Computed values

A sheet of BiSbTe3 (2L, parallel, top-layer Te over bottom-layer Sb) was studied in PBE+D3(BJ) (remark: doubtful), where its ionisation energy equals 4.78 eV.